DFT results

PET-OMAD-S (machine-learned potential) run on Ca2Pd2In (Immm) finished: Voigt–Reuss–Hill shear modulus = 27.23 GPa, VRH-averaged elastic modulus E = 71.87 GPa, νH = 0.320, longitudinal wave speed cL in a polycrystal = 4.117 km/s, isotropic aggregate VS = 2.119 km/s, Debye temperature from elastic constants = 250.8 K